First-principles data

| compound | space group | observed | method | remark | result |
|---|---|---|---|---|---|
| BC8 elemental silicon | - | Si (Fd-3m): Poisson's ratio = 0.23 (substrate); Si (cubic, Fd-3m): Knoop hardness = 1150 kgf/mm², or 11.28 GPa (298 K), longitudinal speed of sound = 9 km/s; Si (phase not stated): shear modulus = 66.5 GPa (isotropic average), Young's modulus = 160 GPa (membrane material) | PET-OMat-S (machine-learned potential) | - | shear modulus (Hill average) 50.93 GPa; Young's modulus (Hill average) 126.7 GPa; energy relative to the Cmcm structure 65.30 meV/atom; Poisson's ratio (Hill average) 0.244; Vickers hardness (empirical estimate) 7.690 GPa; longitudinal speed of sound in a polycrystal 7.705 km/s |
| GaN3Sc2 | P-6m2 | - | r²SCAN | - | shear modulus (Hill average) 76.15 GPa; Young's modulus (Hill average) 199.4 GPa; Poisson's ratio (Hill average) 0.309; longitudinal speed of sound in a polycrystal 7.897 km/s; transverse speed of sound in a polycrystal 4.148 km/s |
| Si2TiZr | Pmm2 | - | PET-OMAD-S (machine-learned potential) | doubtful | shear modulus (Hill average) 48.89 GPa; Young's modulus (Hill average) 129.7 GPa; Poisson's ratio (Hill average) 0.326; longitudinal speed of sound in a polycrystal 6.072 km/s; transverse speed of sound in a polycrystal 3.086 km/s; elastic Debye temperature 410.4 K |
| HfN2Nb | Pmmn | - | MACE-MPA-0 (machine-learned potential) | - | shear modulus (Hill average) 166.4 GPa; Young's modulus (Hill average) 423.4 GPa; Poisson's ratio (Hill average) 0.272; longitudinal speed of sound in a polycrystal 6.934 km/s; transverse speed of sound in a polycrystal 3.878 km/s; elastic Debye temperature 573.8 K |